Computed values

Task: estimate the r²SCAN result for Al₂YGdO₆ (space group P2₁/m, No. 11).
Answer: maximum local moment m_max 6.86 μ_B, μ0M 0.00 T and energy of the lowest non-ferromagnetic order relative to the ferromagnetic state -1 meV per magnetic atom